Simulation summary

1. Ca2Cu4Te3Se [No. 8]: r²SCAN volume 22.7 Å³ per atom
2. NbRu3RhAl3 [No. 38]: GGA-PBEsol lowest optical phonon at the zone centre (negative if imaginary) 153.5 cm⁻¹, electron-phonon coupling constant λ 0.176, electrons' mean free path at 300 K 14.63 nm
3. niobium indium carbide [No. 160]: HSE06 volume 15.6 Å³ per atom
4. Cs2Ag3H5 [No. 12]: optB86b-vdW volume 18.6 Å³ per atom
5. Co3Si [No. 194]: MS-B86bl density of states within about 0.2 eV of the Fermi level 0.805 states/eV per atom
6. CaLaZnNbO6 [No. 1]: r²SCAN lowest optical phonon at the zone centre (negative if imaginary) 55.75 cm⁻¹, mean electronic relative permittivity 4.699, long-wavelength refractive index (mean over directions) 2.168
7. SrPdAl3 [No. 107]: LDA volume 20.0 Å³ per atom
8. ZrRhCuSn [No. 216]: GGA-PBEsol lowest optical phonon at the zone centre (negative if imaginary) 98.89 cm⁻¹
9. La2AsSe [R-3m]: vdW-DF3-opt1 density of states within about 0.2 eV of the Fermi level 0.403 states/eV per atom, mean Fermi velocity 6.256 10⁵ m/s
10. platinum monogermanide [No. 198]: HSE06 (remark: without LO-TO splitting) top optical phonon 193 cm⁻¹
11. HgAl2 [No. 225]: RPA@r2SCAN energy of formation 0.12 eV per atom
12. K2MgCdP2 [No. 115]: PET-OMAD-S (machine-learned potential) energy of formation -0.52 eV per atom
13. Mo2Ru4AgAl [R-3m], -3.6% uniaxial strain along [0001], other dimensions held: PET-OMat-S (machine-learned potential) (remark: without LO-TO splitting) top optical phonon 401 cm⁻¹
14. CsCd4P2As [No. 123]: optB88-vdW mean electron mass 0.07 electron masses
15. Ti2Cd [I4/mmm]: RPA@r2SCAN energy of formation -0.09 eV per atom
16. TaAu3Al2 [No. 123]: GGA-PBEsol resistivity at 300 K 18.4 μΩ cm
17. InS [Pnnm], -1% biaxial strain in the (100) plane: GGA-PBEsol energy relative to the unstrained cell 0.887 meV/atom, mean in-plane stress, positive in tension -0.610 GPa
18. MgRuPdIn [No. 216], -0.8% biaxial strain in the (111) plane: r²SCAN volume 15.8 Å³ per atom
19. AlInTe2 [No. 8]: GGA-PBEsol density of states within about 0.4 eV of the Fermi level 0.250 states/eV per atom
20. HfTaNb [I4mm]: GGA-PBEsol bulk modulus 150 GPa
21. CrNb2CN2 [No. 71], +3% biaxial strain in the (010) plane: GGA-PBEsol density of states within about 0.4 eV of the Fermi level 0.484 states/eV per atom, highest zone-centre vibration of the computed cell 678.2 cm⁻¹, largest spin moment on one atom 2.078 μB, energy relative to the unstrained cell 29.37 meV/atom, mean in-plane stress, positive in tension 14.13 GPa
22. LiRu2B2 [No. 127]: AM05 density of states within about 0.2 eV of the Fermi level 0.426 states/eV per atom
23. CrMoNi8 [No. 83]: MS2 (remark: doubtful: it includes the strain energy of another functional's geometry) energy of formation 0.04 eV per atom
24. Nb3ReS8 [R3m]: LDA volume 17.6 Å³ per atom